Simulation summary

crystal & system & functional & remark & effective formation energy with chemical potentials set by the stoichiometric bulk crystal at 300 °C [eV] \\
\hline
Al adatom on Al/Pt-terminated fluorite PtAl2(110) & ideal cut & DFT-PBEsol & not checked against measurements; this ideal face wouldn't be stable in equilibrium & -0.55 \\
the Al adatom on Al-terminated D513 Cu2Al3(0001) & top atoms shifted to the lowest form found in the cut's own cell & DFT-PBEsol & not checked against measurements; this form of the face wouldn't be stable in equilibrium & -0.56 \\